First-principles data

* monoclinic Sc3Se2S2 in C2/m, #12, +2% biaxial strain in the (001) plane: HSE06 frequency of the lowest Γ-point optical mode (negative values denote imaginary frequencies) 100.3 1/cm
* tetragonal BiHfTi2 in P4/mmm, #123, on the lattice of Ti2TaBi: PET-OMat-S (machine-learned potential) frequency of the lowest Γ-point optical mode (negative values denote imaginary frequencies) 102.4 1/cm
* orthorhombic Al4PtNi3 in Pmmm, #47: r²SCAN frequency of the lowest Γ-point optical mode (negative values denote imaginary frequencies) 56.00 1/cm
* tetragonal RuIrLa4Ca4 in I4/mmm, #139, +1% biaxial strain in the (001) plane, other dimensions held: GGA-PBEsol frequency of the lowest Γ-point optical mode (negative values denote imaginary frequencies) -37.26 1/cm
* SnGe3S4 in Pm: rVV10 frequency of the lowest Γ-point optical mode (negative values denote imaginary frequencies) 40.53 1/cm
* Ti5Al in Cmmm: HSE06 frequency of the lowest Γ-point optical mode (negative values denote imaginary frequencies) 153.8 1/cm
* hexagonal Sc2GeTe in P63/mmc, #194: r²SCAN frequency of the lowest Γ-point optical mode (negative values denote imaginary frequencies) 77.35 1/cm
* tetragonal Ca2LiNTe in P4/mmm, #123: GGA-PBEsol frequency of the lowest Γ-point optical mode (negative values denote imaginary frequencies) 107.5 1/cm
* monoclinic Ga2InAlN2As2 in Pm, #6, +4.5% biaxial strain in the (001) plane, other dimensions held: PET-OMat-S (machine-learned potential) frequency of the lowest Γ-point optical mode (negative values denote imaginary frequencies) 77.24 1/cm
* tetragonal In4GaN5 in I-4m2, #119: r²SCAN frequency of the lowest Γ-point optical mode (negative values denote imaginary frequencies) 81.06 1/cm
* tetragonal NbGaO4 in I-4, #82: r²SCAN frequency of the lowest Γ-point optical mode (negative values denote imaginary frequencies) 11.30 1/cm, average ε∞ 2.352, polarization-averaged long-wavelength refractive index 1.534, refractive index difference ne − no 0.000
* tetragonal Sr2Ca2SbBiO in I4mm, #107, +2% uniaxial strain along [001], other dimensions held: GGA-PBEsol frequency of the lowest Γ-point optical mode (negative values denote imaginary frequencies) 61.83 1/cm